Computed values

| formula | symmetry | method | bulk modulus [GPa] |
|---|---|---|---|
| Mg2ZnSeTe2 | I-4m2 | PET-MAD-S 1.6 (machine-learned potential) | 43 |
| Ta2TiIr | Fm-3m | hybrid DFT (HSE06) | 239 |
| ZrTi3B2S2 | P3m1 | DFT (PBEsol) | 162 |
| Na2Ta2SeS3 | P3m1 | PET-OMat-S (machine-learned potential) | 77 |
| Mg2CdP2 | P3m1 | DFT (PBEsol) | 66 |
| Mg2B | P-3m1 | hybrid DFT (HSE06) | 69 |
| SrHgSi | P63/mmc | DFT (PBEsol) | 52 |
| ZnPt5 | C2/m | PET-MAD-S 1.6 (machine-learned potential) | 201 |